Within rev-vdW-DF2 on r2SCAN+rVV10 geometries, one HF molecule on free-standing monolayer h-BN with a six-atom hole (one ring) whose 6 rim atoms each carry one H (remark: r2SCAN+rVV10 missed its lab check on the few such cases measured; partly strain, at r2SCAN+rVV10's lattice constant) is found to have a saddle-point energy for passage through the sheet, referenced to the gas phase of 0.48 eV and an activation energy for permeation from the physisorbed state of 0.75 eV. Within RPBE-D3(0) on r2SCAN+rVV10 geometries, one HCl molecule on free-standing nanoporous graphene (one C6 ring removed, 6 edge atoms each passivated by one H) (remark: r2SCAN+rVV10 missed its lab check on the few such cases measured; partly strain, at r2SCAN+rVV10's lattice constant) is found to have a saddle-point energy for passage through the sheet, referenced to the gas phase of 2.14 eV and an activation energy for permeation from the physisorbed state of 2.41 eV.